Simulation summary

When monoclinic Mo3Ti2S10 (Cm, no. 8) is calculated with DFT (r2SCAN) (remark: the magnetic order is undecided), the net magnetization is 0.08 μB/atom.
We ran DFT (PBE) on MgRh6P4 (P-6m2) and found that its net magnetization is 0.00 μB/atom.